{"formula": "Rb2Cs", "sg": "P63/mmc", "xc": "r²SCAN", "total magnetic moment per atom [μB per atom]": 0.00}
{"formula": "ScAgS2", "sg": "Pbcn", "xc": "r2SCAN+rVV10", "total magnetic moment per atom [μB per atom]": 0.00}
{"formula": "CuAgS", "sg": "Cmcm", "xc": "r²SCAN", "total magnetic moment per atom [μB per atom]": 0.00}
{"formula": "Pd4LaK", "sg": "F-43m", "xc": "r²SCAN", "total magnetic moment per atom [μB per atom]": 0.00}
{"formula": "InSeBr", "sg": "P21/m", "xc": "r2SCAN+rVV10", "total magnetic moment per atom [μB per atom]": 0.00}
{"formula": "half-Heusler LiZnAs", "sg": "F-43m", "xc": "r2SCAN+rVV10", "total magnetic moment per atom [μB per atom]": 0.00}
{"formula": "MgAgF5", "sg": "P21/m", "xc": "r²SCAN", "total magnetic moment per atom [μB per atom]": 0.00}
{"formula": "MgCl2", "sg": "Pnma", "xc": "HSE", "total magnetic moment per atom [μB per atom]": 0.00}